ordered Ga0.75Al0.25Sb (C222_1), substitutional Sn impurity at the Sb site (next to 4 Ga), sublattice concentration 1/16 by PET-OMAD-S (machine-learned potential) -> substitution energy 0.64 eV
chalcopyrite silver indium telluride, substitutional Bi impurity at the In site, sublattice concentration 1/10 by GGA-PBEsol -> substitution energy 0.99 eV
ordered PbSe0.5Te0.5 (P2/m), substitutional I impurity at the Se site (site 2 of 2), sublattice concentration 1/6 by TPSS (remark: doubtful: it includes the strain energy of another functional's geometry) -> substitution energy 0.55 eV
BaAg2In2 (Cmme), Cs substituting for Ba, 1 in 6 by PET-OMat-S (machine-learned potential) (remark: doubtful: it relaxed to a cell whose proportions differ from the given one's by over 8%) -> substitution energy 1.50 eV